{"formula": "magnesium ruthenium gallium boride Mg3Ru3Ga2B", "sg": "P-62m, hexagonal", "xc": "PBEsol", "density of states within about 0.4 eV of the Fermi energy [states/eV per atom]": 0.543}
{"formula": "barium magnesium oxide BaMgO2", "sg": "P4/nmm, tetragonal", "case": "(1 0 0) facet, 11.8 Å thick", "xc": "r2SCAN", "surface energy per unit area [J/m^2]": 0.99}